Computed values

[ωB97M-V without VV10//ωB97X-D3(BJ)] gaseous SnF4(NCMe), name: (acetonitrile)tetrafluorotin (remark: not checked against measurements): mean static electronic polarisability = 9.46 Å³
[ωB97M-V without VV10//ωB97X-D3(BJ)] gaseous GaH2(NiPr2), name: (diisopropylamido)dihydridogallium (remark: not checked against measurements): mean static electronic polarisability = 17.0 Å³
[ωB97M-V without VV10//ωB97X-D3(BJ)] gaseous In(OEt)3, name: triethoxoindium (remark: not checked against measurements): mean static electronic polarisability = 18.2 Å³
[ωB97M-V without VV10//ωB97X-D3(BJ)] gaseous AlBr3, name: aluminium tribromide (remark: not checked against measurements): mean static electronic polarisability = 13.0 Å³
[ωB97M-V without VV10//ωB97X-D3(BJ)] gaseous AlCl(OSiH3), name: chloro(siloxo)aluminium (remark: not checked against measurements): mean static electronic polarisability = 11.3 Å³
[ωB97M-V without VV10//ωB97X-D3(BJ)] gaseous GeMe(NMe2), name: (dimethylamido)(methyl)germanium (remark: not checked against measurements): mean static electronic polarisability = 12.7 Å³
[ωB97M-V without VV10//ωB97X-D3(BJ)] gaseous IrBr3, name: iridium tribromide (remark: not checked against measurements): mean static electronic polarisability = 16.9 Å³
[ωB97M-V without VV10//ωB97X-D3(BJ)] gaseous IrS2, name: iridium disulfide (remark: not checked against measurements; spin-contaminated): mean static electronic polarisability = 13.1 Å³
[ωB97M-V without VV10//ωB97X-D3(BJ)] gaseous GeEt2Cl2, name: dichlorodiethylgermane (remark: not checked against measurements): mean static electronic polarisability = 16.0 Å³
[ωB97M-V without VV10//ωB97X-D3(BJ)] gaseous ZrCl3(NCO), name: trichloro(isocyanato)zirconium (remark: not checked against measurements): mean static electronic polarisability = 15.9 Å³
[ωB97M-V without VV10//ωB97X-D3(BJ)] gaseous BH2(NCO), name: (isocyanato)borane (remark: not checked against measurements): mean static electronic polarisability = 5.62 Å³
[ωB97M-V without VV10//ωB97X-D3(BJ)] gaseous MoF4Cl2, name: dichlorotetrafluoromolybdenum (remark: not checked against measurements): mean static electronic polarisability = 12.5 Å³